DFT results

Formula, Method, Remark, Result
Cu2O(111) [Pn-3m] covered by Ta4AlC3(0001) [P63/mmc], r²SCAN+rVV10, this method failed a lab check: work of separation, separation work 3.60 J/m²
"InS(010) [Pnnm] covered by ScPtSb(110) [F-43m], fit 2", r²SCAN+rVV10, -, separation work 1.34 J/m²; minimum interfacial distance 2.50 Å; interfacial dipole -1.45 eV
HfS3(001) [P21/m] covered by GeTe(110) [Fm-3m], r²SCAN+rVV10, -, separation work 0.278 J/m²; minimum interfacial distance 3.53 Å; interfacial dipole -0.124 eV
CuInS2(101) [I-42d] covered by KI(110) [Fm-3m], r²SCAN+rVV10, -, separation work 0.517 J/m²; minimum interfacial distance 2.85 Å; interfacial dipole -1.57 eV
Ir(001)/baddeleyite-type HfO2(−111), r²SCAN+rVV10, this method failed a lab check: a work of adhesion's change between two substrates, ideal work of separation (W_sep) 1.58 J/m²; W_adh (upper limit 2 × metal surface energy) 1.58 J/m²; wetting angle θ 124 °
R-3 NaBiO3(0001) on P63mc AlN(11-20), r²SCAN+rVV10, -, separation work 1.20 J/m²; minimum interfacial distance 1.78 Å; interfacial dipole -1.82 eV
Rb2Se3(110) [Cmc21] covered by CuAlSe2(101) [I-42d], r²SCAN+rVV10, -, separation work 0.431 J/m²; minimum interfacial distance 2.44 Å; interfacial dipole 1.19 eV
TiO2(101) [P42/mnm] covered by SrAgP(10-12) [P63/mmc], r²SCAN+rVV10, -, separation work 1.25 J/m²; minimum interfacial distance 2.29 Å; interfacial dipole -0.980 eV
I-42d AgInS2(101) on Pn-3m Cu2O(110), r²SCAN+rVV10, -, separation work 1.01 J/m²; minimum interfacial distance 2.10 Å; interfacial dipole 0.314 eV
R-3m RbPrSe2(0001) on P63/mmc WSe2(0001), r²SCAN+rVV10, -, separation work 0.212 J/m²; minimum interfacial distance 3.46 Å; interfacial dipole -1.78 eV
Mg(0001) [P63/mmc] covered by LaSn3(111) [Pm-3m], r²SCAN+rVV10, -, separation work 1.18 J/m²; minimum interfacial distance 2.89 Å; ΔΦ (film relative to the substrate) -0.161 eV
CuInSe2(110) [I-42d] covered by Ca3SnO(110) [Pm-3m], r²SCAN+rVV10, -, separation work 1.24 J/m²; minimum interfacial distance 2.86 Å; interfacial dipole -2.14 eV
"Pnma Ca2SiO4(010) on Pnnm CaCl2(110), fit 2", r²SCAN+rVV10, -, separation work 1.05 J/m²; minimum interfacial distance 2.14 Å; interfacial dipole -1.34 eV
Pb(001)/Nb-terminated Nb2AlC(0001), r²SCAN+rVV10, -, ideal work of separation (W_sep) 2.57 J/m²; W_adh (upper limit 2 × metal surface energy) 0.933 J/m²; wetting angle θ 0 °; interface spacing 2.43 Å
6H SiC(0001)B covered by Mg(0001) [P63/mmc], r²SCAN+rVV10, this method failed a lab check: work of separation, separation work 3.07 J/m²
"Pnma SnS(100) on Fd-3m Si(110), fit 3", r²SCAN+rVV10, -, separation work 1.02 J/m²; minimum interfacial distance 2.17 Å; interfacial dipole -0.914 eV
BaSnO3(100) [Pm-3m] covered by Nd2O2S(0001) [P-3m1], r²SCAN+rVV10, -, separation work 1.54 J/m²; minimum interfacial distance 2.00 Å; interfacial dipole 0.0973 eV
V3Sn(110) [Pm-3n] covered by PtCoO2(0001) [R-3m], r²SCAN+rVV10, -, separation work 7.47 J/m²; minimum interfacial distance 2.44 Å; ΔΦ (film relative to the substrate) 1.41 eV
F-43m ScNiSb(110) on Fm-3m Li2Se(110), r²SCAN+rVV10, -, separation work 1.29 J/m²; minimum interfacial distance 2.59 Å; interfacial dipole 1.46 eV
Sb2Se3(100) [Pnma] covered by InGaAs2(100) [P-4m2] [zincblende (110)], r²SCAN+rVV10, -, separation work 0.356 J/m²; minimum interfacial distance 2.87 Å; interfacial dipole 0.626 eV
"Im-3m Li(100) on P4/nmm Ta2Se(001), fit 2", r²SCAN+rVV10, -, separation work 0.820 J/m²; minimum interfacial distance 2.48 Å; ΔΦ (film relative to the substrate) -0.686 eV
"HfZrO4(001) [P-1] [baddeleyite (001)] covered by Ir2Si(010) [Pnma], fit 2", r²SCAN+rVV10, this method failed a lab check: work of separation, separation work 1.64 J/m²
P63/mmc Co(0001) on R-3m SmSI(0001), r²SCAN+rVV10, this method failed a lab check: work of separation, separation work 0.404 J/m²
CdTe(110) [F-43m] covered by AuZn(110) [Pm-3m], r²SCAN+rVV10, this method failed a lab check: work of separation, separation work 0.968 J/m²
"Yb3Si5(10-10) [P-62m] covered by YGa2(0001) [P6/mmm], fit 2", r²SCAN+rVV10, -, separation work 3.01 J/m²; minimum interfacial distance 2.99 Å
Ge(100) [Fd-3m] covered by Ca4P2O(001) [I4/mmm], r²SCAN+rVV10, -, separation work 1.04 J/m²; minimum interfacial distance 2.44 Å; interfacial dipole -1.87 eV
P21/c NdS2(100) on Fm-3m CaS(100), r²SCAN+rVV10, -, separation work 1.20 J/m²; minimum interfacial distance 2.70 Å; interfacial dipole 1.43 eV
HfSe2(0001) [P-3m1] covered by CuAlSe2(101) [I-42d], r²SCAN+rVV10, -, separation work 0.204 J/m²; minimum interfacial distance 3.48 Å; interfacial dipole -0.0775 eV
Fm-3m Yb(110) on F-43m InSb(110), r²SCAN+rVV10, this method failed a lab check: work of separation, separation work 2.53 J/m²
AlF3(01-12) [R-3c] covered by YB2(10-11) [P6/mmm], r²SCAN+rVV10, this method failed a lab check: work of separation, separation work 0.880 J/m²
MgSc2S4(110) [Fd-3m] covered by Cu2GeTe3(010) [Imm2], r²SCAN+rVV10, this method failed a lab check: work of separation, separation work 0.527 J/m²
Cr(110)/LaScO3(100), r²SCAN+rVV10, this method failed a lab check: a work of adhesion's change between two substrates, ideal work of separation (W_sep) 2.12 J/m²; W_adh (upper limit 2 × metal surface energy) 2.12 J/m²; wetting angle θ 109 °